Computed values

r2SCAN run on Sc4Pt2Zn in R-3m, Zr substituting for Sc (11-fold site), 1 in 16 finished: lattice constant a = 4.617 Å, lattice constant c = 22.44 Å, mean distance from the doped site to its 11 nearest neighbours = 3.045 Å, change in volume per atom = 0.339 %
HISS+SOC run on Ag2HgGeSe4 in I-42m, (100) surface, 5.9 Å film finished: computed smallest direct gap = 2.262 eV